formula  symmetry  case  theory  remark  result
orthorhombic Na₂AgP  Cmcm  point defect Agᵢ⁰, 32-atom supercell, elemental reference states  HSE06  doubtful: it includes the strain energy of another functional's geometry  E_f 1.64 eV
ReFeP  Pnma  (010) surface, 5.6 Å film  r²SCAN  doubtful  work function Φ 4.90 eV
L21 ZrCo₂Al(110) surface  -  6.4 Å thick film  HSE06  -  DOS spin polarization near EF -15.49 %; maximum site-projected spin moment 1.547 μ_B
tetragonal Ca₂Mg₃La(101) surface  P4/mmm  11.1 Å thick film  LDA  doubtful: it includes the strain energy of another functional's geometry  surface energy γ 0.83 J m⁻²
orthorhombic Cu₂CdSiTe₄  Pmn2₁  -  HSE12s  -  theoretical energy gap 1.48 eV
monoclinic Pt₂Co₅Rh₃Ni₆  C2  -  r²SCAN  -  avg. distance from Co to its 12 NNs 2.580 Å; avg. distance from Rh to its 12 NNs 2.575 Å
Ba5Ag3  P63/mcm  -  r²SCAN  -  DOS near EF (about ±0.4 eV) 0.976 states/eV per atom
Au6AgSn  P-6m2  neutral Au vacancy (site 2 of 2), 24-atom cell  r²SCAN+SOC  doubtful  DOS near EF (about ±0.4 eV) 0.283 states/eV per atom
rhombohedral MgY₄Zn₂Al(101̄0) surface  R3̄m  5.9 Å thick film  PET-OMat-S (machine-learned potential)  -  surface energy γ 1.02 J m⁻²
gamma′-TaCo₃  -  point defect Mo(Co), 1/24 substitution  PBEsol  -  substitution energy E_sub 1.25 eV
CsCl-type CoSi  -  point defect Au(Co), 1/16 substitution  r²SCAN+rVV10  -  substitution energy E_sub 4.02 eV
Cr6Rh5Pt  Immm  (001) surface, 16.7 Å film  PBEsol  doubtful  work function Φ 4.79 eV